AcSCl (F4̄3m, No. 216) by HSE06 -> calculated minimum direct energy gap 4.809 eV